[PBEsol] In diffusion along the coincidence interface of Rh(111) with Ti-terminated TiN(111), matched at 16:13 surface cells, rotated by 13.9°, TiN strained by -0.4% and -0.4% (remark: the same calculation in r2SCAN missed its lab check; an idealized interface; metastable, as the host can rebuild around the defect): diffusion barrier of the In_RhV_Rh pair along [-101] = 2.09 eV, diffusion barrier of the In_RhV_Rh pair along [1-21] = 2.09 eV